First-principles data

Q: What does PET-MAD-S 1.6 (machine-learned potential) give for B1 potassium fluoride?
A: The highest Γ-point phonon frequency of the simulation cell is 222.5 cm^-1.

Q: What does MACE-MPA-0+D3(BJ) (machine-learned potential) give for AlIn2Ga3As6 in Cm?
A: The highest Γ-point phonon frequency of the simulation cell is 353.4 cm^-1 and the enthalpy of mixing ΔH_mix from the R3m end members InGaAs2 and AlGaAs2 is 1.084 meV atom⁻¹.

Q: What does PBE give for Zn5CdS6 in P31m?
A: The highest Γ-point phonon frequency of the simulation cell is 318.8 cm^-1 and the enthalpy of mixing ΔH_mix from the P63mc end members CdS and ZnS is 6.330 meV atom⁻¹.

Task: estimate the GFN1-xTB (tight binding) result for zinc-blende Si0.5Ge0.5.
Answer: highest Γ-point phonon frequency of the simulation cell 332.6 cm^-1 and ΔE_mix vs. Fd-3m Si and Fd-3m Ge -50.89 meV atom⁻¹

Task: estimate the LDA result for Cs2SnBr3Cl3 in No. 42.
Answer: highest Γ-point phonon frequency of the simulation cell 281.5 cm^-1 and enthalpy of mixing ΔH_mix from the Fm-3m end members Cs2SnCl6 and Cs2SnBr6 6.439 meV atom⁻¹

Q: What does LDA give for ZnCdTe2 in P-4m2?
A: The highest Γ-point phonon frequency of the simulation cell is 183.5 cm^-1 and the enthalpy of mixing ΔH_mix from the F-43m end members ZnTe and CdTe is 10.90 meV atom⁻¹.

Q: What does PBE give for potassium hexachlorotellurate(IV) in No. 225?
A: The highest Γ-point phonon frequency of the simulation cell is 284.1 cm^-1.

Q: What does PBEsol give for CdZn3S3O in No. 38?
A: The highest Γ-point phonon frequency of the simulation cell is 409.0 cm^-1 and the enthalpy of mixing ΔH_mix from the Amm2 end members CdZn3O4 and CdZn3S4 is 98.19 meV atom⁻¹.

Q: What does LDA give for β-carborundum?
A: The highest Γ-point phonon frequency of the simulation cell is 830.5 cm^-1.

Task: estimate the PBEsol result for Rb2SnClI5 in No. 107.
Answer: highest Γ-point phonon frequency of the simulation cell 264.3 cm^-1

Task: estimate the PBE result for CuAu-ordered Al0.5Ga0.5As.
Answer: highest Γ-point phonon frequency of the simulation cell 358.5 cm^-1 and enthalpy of mixing ΔH_mix from the F-43m end members GaAs and AlAs 2.971 meV atom⁻¹

Q: What does PET-OMat-S (machine-learned potential) give for PdCo2S4 in Fd-3m?
A: The highest Γ-point phonon frequency of the simulation cell is 395.1 cm^-1.